Simulation summary

Formula & Case & Theory & ΔQ in the one-dimensional configuration coordinate diagram (+1/0) [amu^½ Å] & Maximum ionic displacement between the +1 and 0 charge states [Å] \\
\hline
m-hafnium(IV) oxide & O$_{\mathrm{i}}$, total spin moment of 1 μB in the +1 charge state and 0 μB in the 0 charge state & HSE06 & 6.21 & 0.86 \\
gallium mononitride (GaN) & Sb$_{\mathrm{N}}$, total spin moment of 1 μB in the +1 charge state and 0 μB in the 0 charge state & HISS & 1.49 & 0.10 \\